{"formula": "Li2Si2O5", "sg": "Ccc2", "xc": "r²SCAN", "density [g/cm³]": 2.45, "energy above competing phases [meV/atom]": -2, "cohesive energy [eV/atom]": 5.80, "experiment": "density = 2.454 g/cm³ (orthorhombic)"}
{"formula": "strontium aluminum tin silicide (Sr2Al2SnSi)", "sg": "Imm2, No. 44", "xc": "r²SCAN", "density [g/cm³]": 3.84, "energy above competing phases [meV/atom]": 42, "cohesive energy [eV/atom]": 3.59, "states at Fermi level [per eV per atom]": 0.39}
{"formula": "cesium metaarsenite", "sg": "Pbcm, No. 57", "xc": "r2SCAN+rVV10", "density [g/cm³]": 4.64, "energy above competing phases [meV/atom]": -10, "cohesive energy [eV/atom]": 4.06}
{"formula": "AgHg2AsBr2", "sg": "P21", "xc": "r²SCAN", "density [g/cm³]": 6.83, "energy above competing phases [meV/atom]": 30, "cohesive energy [eV/atom]": 1.89}